Computed values

compound  space group  system  method  remark  result
H abstraction from HCOOH* forming COOH* and H* on Rh(111) functionalized with 1.3 acac per nm²  -  1.57 nm² cell, acac: acetylacetonate  rev-vdW-DF2  this method missed its lab check on clean surfaces' barriers; any barrier to entering the layer is left out  apparent activation barrier, referenced to the gas-phase reactant -0.34 eV
hydroxylated m-HfO2(-111) (2.3 terminal OH and 2.3 μ-OH per nm²)  -  those unreacted O-H bonds that were held in place (4 per cell) around the step O-H* + SiMe2(NMe2)2 → O-SiMe2(NMe2)* + HNMe2, cell area 1.3 nm²  finite-field PBEsol  not checked against measurements; each bond is taken as a local mode  total stretching-mode intensity IIR before the reaction step (surface-normal field) 104 km/mol
C_i near the SiO2/4H-SiC(11-20) interface  -  0.7 Å into the amorphous SiO2 from interface 2, bonded to 1 C + 1 O at charge +2, bonded to 1 C + 1 O + 1 Si at charge -2, Fermi level at the VBM of 4H-SiC, against graphite  HISS  one site in one model; not checked against measurements  defect formation energy in charge state +2 -1.03 eV; defect formation energy in charge state +1 1.00 eV; defect formation energy in charge state 0 1.52 eV; defect formation energy in charge state -1 4.94 eV; defect formation energy in charge state -2 9.74 eV
amorphous In-Ga-Zn-O (In:Ga:Zn = 1:1:4)  -  Zn atom (bonded to 4 O at 1.94 to 2.02 Å), quenched, defect-free, sample ID 5  r²SCAN  such values missed their lab check; a learned potential made the glass  electric quadrupole interaction constant C_Q(⁶⁷Zn) -10.2 MHz; electric field gradient asymmetry parameter 0.58
the reaction CH3CH2OH* → CH2CH2OH* + H* on Ir(111) precovered with 2.9 PF3 per nm²  -  1.03 nm² cell  r2SCAN+rVV10//rev-vdW-DF2  the same calculation in rev-vdW-DF2 missed its lab check on clean surfaces' barriers  activation energy from the adsorbed reactant 0.58 eV; ETS − E(separately adsorbed products) 0.87 eV; transition-state energy relative to that on the clean surface, both referenced to the gas phase 0.01 eV
a-InGaZnO4 (6.9 OH/nm²)  -  band of the bend of OH bonded to Ga and In (mixed with the bend of NH bonded to C and Si; the lower in wavenumber of 2 such; one mode per cell) at the reacting site before the step O-SiH2(NHtBu)* + H2O → O-SiH2(OH)* + tBuNH2 (earlier: SiH2(NHtBu)2 binds at O-H and loses NHtBu as tBuNH2), cell area 1.2 nm²  PBEsol  such values missed their lab check in r2SCAN+rVV10; one small patch, and a learned potential made the glass  ω_harm 682 1/cm
CuGaP2S6 monolayer isostructural with monolayer CuInP2S6  -  relaxed from a polar starting point, upward polarization  PBEsol with spin-orbit coupling  not checked against measurements; another form is lower than the polar one  E_VBM(Γ) − E_vac (top side) -5.755 eV; Γ-valley conduction band edge Ec relative to the vacuum level on the upper side -4.177 eV
clean Ta(110)  -  adsorbed product of the step W(CO)5* → W(CO)4* + CO* (earlier: W(CO)6 dissociates at its bond to CO), adsorption density 0.81 nm⁻²  r2SCAN on r2SCAN+rVV10 geometries  the product may have lower forms  work function Φ of the adsorbate/substrate system 4.91 eV
zinc-blende ZnSe  F-43m  Mn on Zn's site, with the pure elements as reservoirs  r2SCAN with HSE06 band edges  not checked against measurements  defect formation energy at mid-gap -0.21 eV; preferred defect charge q with the electron chemical potential at mid-gap 0.00 e
CCHCHCHC on Al/Co-terminated CoAl(110) with 13.2 preadsorbed Al atoms/nm²  -  surface cell area 0.91 nm²  rev-vdW-DF2  -  Bader charge on the adsorbate (net) -3.63 e; Δφ on adsorption -0.31 eV; highest harmonic vibrational frequency of the adsorbate 3069 1/cm
rhodium monosilicide (RhSi)  #62  P_i diffusion, P on the Si site with that Si atom displaced, slowest direction, along [100]  RPBE + harmonic transition-state theory on rescaled r2SCAN geometries and vibrations  not checked against measurements; the lowest interstitial has a host atom off its site, which may take a high barrier to reach; in the undisturbed crystal it would dissolve less, bind to vacancies more strongly and perhaps move faster; one saddle of the network is mostly a move of host atoms, with an assumed prefactor; one hop wasn't confirmed by a DFT saddle, so a barrier may be higher; most of the impurity would be trapped at vacancies, so a measured diffusivity would be lower; reaching this path from the most stable site may cost more  log10 of the diffusion coefficient in m²/s at 100 °C -22.2; log10 of the diffusion coefficient in m²/s at 400 °C -15.5; log10 of the diffusion coefficient in m²/s at 800 °C -12.4; effective activation energy of diffusivity, −kB d(ln D)/d(1/T), at 400 °C 1.12 eV; log10 D0 (D0 in m²/s, T = 400 °C) -7.2
titanium monoaluminide (TiAl)  #123  freestanding 1.39-nm-thick (111)-oriented thin film, orientations relative to the four-atom cell axes, thickness of 6 atomic planes, conduction along [1-10] at 300 K  RPBE on rescaled r2SCAN geometries  not checked against measurements; a lower magnetic state may have been missed  ballistic conductance per unit width for a Fermi level shift of -0.2 eV 10.4 G₀/nm; ballistic conductance per unit width for a Fermi level shift of -0.1 eV 9.50 G₀/nm; ballistic conductance per unit width for a Fermi level shift of +0.1 eV 9.07 G₀/nm; ballistic conductance per unit width for a Fermi level shift of +0.2 eV 9.86 G₀/nm